crystal	symmetry	case	functional	remark	result
amorphous Ga-Zn oxide (Ga:Zn = 5:1)	-	Ga atom (bonded to 6 O; 3.50 Å from the defect) at an O vacancy holding one H (charge +1; as H on metal; the missing O was bonded to 3 Ga; nearest metals Ga at 1.7 Å, Ga at 2.3 Å, Ga at 2.5 Å, Ga at 2.9 Å and Ga at 3.3 Å)	r²SCAN	such values missed their lab check; a learned potential made the glass	⁷¹Ga C_Q 19.3 MHz; η (EFG) 0.89
V_O+NH defect near the interface of an Al2O3 layer on Si(001)	-	interface 1 (upper Si(001) against Al2O3) + 0.2 Å into a-Al2O3	r²SCAN	one site in one model; shallow levels aren't counted	equilibrium charge state for any Fermi level position in the Si gap 0.00 e
N dangling bond (backed by two Si) near the interface of Si3N4 on the polar faces of GaN	-	interface 1, GaN (0001) (Ga face)/amorphous Si3N4, d = 2.7 Å into the Si3N4	HISS	one site in one model; shallow levels aren't counted; the carrier is trapped on other atoms nearby	lowest-energy charge state with the Fermi level at the GaN valence band edge 1 e; lowest-energy charge state with the Fermi level at the GaN CBM -1 e
dissociation of adsorbed HCOOH to adsorbed CHOH and O on Ru(0001) with 2.5 preadsorbed acetylacetonate ligands per nm²	-	1.59 nm² cell, acac: acetylacetonate	RPBE//rev-vdW-DF2	the clean surface's cell may differ in width	change in apparent activation energy relative to the clean surface, both measured from the gas phase 0.28 eV
interstitial O near the interface of Al2O3 on Al0.25Ga0.75N(0001)	-	5.9 Å into the Al0.25Ga0.75N from interface 1, the Ga face, (0001), of Al0.25Ga0.75N against Al2O3, bonded to 1 Al + 3 Ga at charge +2, bonded to 1 Al + 2 Ga at charge -2	HSE06	one site in one model; its depth differs with its charge; this method missed its lab check; includes rebonding	ΔQ = (Σ mi ΔR_i²)^½ between charge states 0 and -2 13.2 amu^½ Å
monoclinic HfO2	-	nearest-neighbor W(Hf)–La(Hf) pair, q = +1	r²SCAN	-	net atomic charge from Bader analysis for one O atom 3.1 Å from the center of the defect -1.27 e; net atomic charge from Bader analysis for one O atom 3.2 Å from the center of the defect -1.35 e; net atomic charge from Bader analysis for one O atom 3.3 Å from the center of the defect -1.27 e; net atomic charge from Bader analysis for one Hf atom 3.4 Å from the center of the defect 2.66 e; net atomic charge from Bader analysis for one O atom 3.6 Å from the center of the defect -1.34 e; net atomic charge from Bader analysis for one O atom 3.7 Å from the center of the defect -1.28 e
gaseous 1,1-dimethylhydrazine (Me2NNH2)	-	N atom (bonded to 2 H and N), single molecule in vacuum	all-electron r2SCAN ΔSCF on r2SCAN+rVV10 geometries	-	N 1s binding energy shift relative to N bonded to 3 H in gas-phase NH3 0.00 eV
orthorhombic Si2N2O	Cmc21	nearest-neighbor O(N)–Al(Si) pair, charge +1, spin 1/2, about C1 symmetry, nucleus: N with 2 Si at 1.76 to 1.78 Å and 1 Al at 1.90 Å, with the most spin	r2SCAN on HSE06 geometries	-	e²Qq/h (¹⁴N) 3.01 MHz; ∫(ρ↑ − ρ↓) dV over the atom's Voronoi cell 0.596 electrons
the reaction MoCp(CO)2(NO)* → MoCp(CO)2* + NO* on Mo(110) precovered with 4.6 NH per nm²	-	1.75 nm² cell	r2SCAN+rVV10//rev-vdW-DF2	the same calculation in rev-vdW-DF2 missed its lab check on clean surfaces' barriers; an adsorbed state may be short-lived; the saddle has no imaginary mode on a rigid slab; a lower path, on which other bonds change too, may exist	activation barrier relative to the adsorbed reactant 0.82 eV
isolated Sb adatom on F-passivated Si(111) with one F per top-layer Si atom	-	-	PBEsol	the same calculation in r2SCAN+rVV10 missed its lab check on barriers; the adatom is metastable, as it's lower once it enters or rearranges the surface; an idealized termination	hopping barrier along the easiest diffusion direction 0.007 eV
single copper adatom on Cu(110) under a 3% biaxial compressive strain	-	-	RPBE	not checked against measurements	activation energy for adatom exchange with a surface atom 0.207 eV
sapphire (Al2O3)	-	Pt(Al) center, net spin moment: 1 μB for charge +2, 0 μB for charge +1	r²SCAN	one charge would lose its carrier to a band; from an extrapolated curve; such barriers missed their lab check, and real ones can be far lower	classical thermal barrier for hole capture from the 1D configuration-coordinate model, starting charge state +1 0.33 eV; Eb (Marcus), hole capture, q = +1 0.33 eV